Computed values

When the gas-phase dissociative ionization e⁻ + ZnMe(NEt2) → ZnMe + NEt2⁺ (rearranged) + 2 e⁻ is calculated with r²SCAN-D4//ωB97X-D3(BJ) (remark: not checked against measurements), the thermodynamic energy threshold E_thr at 0 K is 8.14 eV. When the gas-phase dissociative ionization e⁻ + dmamp → (CH3)2NCH2C(CH3)2⁺ (rearranged) + O + 2 e⁻ (parent molecule: 1-dimethylamino-2-methyl-2-propoxyl radical) is calculated with CCSD(T)//ωB97X-D3(BJ) (remark: not checked against measurements), the thermodynamic energy threshold E_thr at 0 K is 9.28 eV. We ran CCSD(T)//ωB97X-D3(BJ) on the reaction Ti(SH)2(g) + e⁻ → Ti(SH)(g) + SH⁻(g) (remark: not checked against measurements) and found that its thermodynamic energy threshold E_thr at 0 K is 1.63 eV. We ran r²SCAN-D4//ωB97X-D3(BJ) on the gas-phase dissociative ionization e⁻ + SOF4 → SF4 + O⁺ + 2 e⁻ (remark: not checked against measurements) and found that its thermodynamic energy threshold E_thr at 0 K is 17.49 eV. We ran ωB97M-V//ωB97X-D3(BJ) on the gas-phase dissociative ionization e⁻ + Ir(hfac)(C2H4) → Ir(C2H4)⁺ + hfac + 2 e⁻ (hfac: hexafluoroacetylacetonato) (remark: not checked against measurements) and found that its thermodynamic energy threshold E_thr at 0 K is 11.36 eV. When the gas-phase dissociative electron attachment e⁻ + PhOMe → Ph + OCH3⁻ (parent molecule: anisole) is calculated with ωB97M-V//ωB97X-D3(BJ) (remark: not checked against measurements), the thermodynamic energy threshold E_thr at 0 K is 2.84 eV. When the gas-phase dissociative electron attachment e⁻ + GaF3(NCMe) → GaF2(NCMe)⁻ (as loosely held pieces) + F (NCMe: acetonitrile) is calculated with PBE0-D3(BJ)//ωB97X-D3(BJ) (remark: not checked against measurements), the thermodynamic energy threshold E_thr at 0 K is 2.65 eV. We ran r²SCAN-D4//ωB97X-D3(BJ) on the gas-phase dissociative ionization e⁻ + ZnEt(NCO) → Zn(NCO) + C2H5⁺ + 2 e⁻ (remark: not checked against measurements) and found that its thermodynamic energy threshold E_thr at 0 K is 11.13 eV. We ran B2GP-PLYP-D3(BJ)//ωB97X-D3(BJ) on the gas-phase dissociative electron attachment e⁻ + TiCl(NMe2)2 → Ti(NMe2)2⁻ + Cl (remark: not checked against measurements; spin-contaminated) and found that its thermodynamic energy threshold E_thr at 0 K is 5.00 eV. We ran ωB97M-V//ωB97X-D3(BJ) on the gas-phase dissociative electron attachment e⁻ + Si(NHSiMe3) → Si + NHSiMe3⁻ (remark: not checked against measurements) and found that its thermodynamic energy threshold E_thr at 0 K is 2.84 eV. We ran PBE0-D3(BJ)//ωB97X-D3(BJ) on the F-loss channel forming InBr2⁻ in DEA to gaseous InFBr2 (remark: not checked against measurements) and found that its thermodynamic energy threshold E_thr at 0 K is 1.07 eV. We ran B2GP-PLYP-D3(BJ)//ωB97X-D3(BJ) on the gas-phase dissociative electron attachment e⁻ + GeCl → Ge + Cl⁻ (remark: not checked against measurements; an atom's spin-orbit lowering may be too small) and found that its thermodynamic energy threshold E_thr at 0 K is 0.52 eV. When the gas-phase ion-pair formation e⁻ + CuCp(C2Me2) → Cu(C2Me2)⁺ + Cp⁻ + e⁻ (C2Me2: 2-butyne) is calculated with B2GP-PLYP-D3(BJ)//ωB97X-D3(BJ) (remark: not checked against measurements), the thermodynamic energy threshold E_thr at 0 K is 7.58 eV. We ran ωB97M-V//ωB97X-D3(BJ) on H-atom loss on electron ionization of gaseous SiHCl2 (products: SiCl2⁺ + H + 2 e⁻) (remark: not checked against measurements) and found that its thermodynamic energy threshold E_thr at 0 K is 11.47 eV. We ran B2GP-PLYP-D3(BJ)//ωB97X-D3(BJ) on the gas-phase ion-pair formation e⁻ + GaMe3 → GaMe2⁺ + CH3⁻ + e⁻ (remark: not checked against measurements) and found that its thermodynamic energy threshold E_thr at 0 K is 9.09 eV. We ran PBE0-D3(BJ)//ωB97X-D3(BJ) on the gas-phase ion-pair formation e⁻ + HfF4(thf) → HfF4⁻ + THF⁺ + e⁻ (thf: tetrahydrofuran) (remark: not checked against measurements) and found that its thermodynamic energy threshold E_thr at 0 K is 9.60 eV.